DFT results

amorphous InGaZnO4, O atom (bonded to 1 In, 1 Ga and 1 Zn; 3.84 Å from the defect) at interstitial H (charge -1; as a hydroxyl; nearest metals Ga at 2.4 Å, Ga at 2.5 Å, Ga at 2.7 Å, In at 2.8 Å and Ga at 2.9 Å); r²SCAN (remark: not checked against measurements; a learned potential made the glass; it may ionize in a larger cell; metals trap two of the electrons, and in HSE06 such forms are almost never as stable as charge +1; without the cell's charged background, about 0.2 eV higher per unit of positive charge; with the core hole its sign may differ); O 1s binding energy shift in the initial-state approximation, relative to the O mean in the pristine film -0.57 eV; change in the atom's initial-state O 1s binding energy on introducing the defect 0.03 eV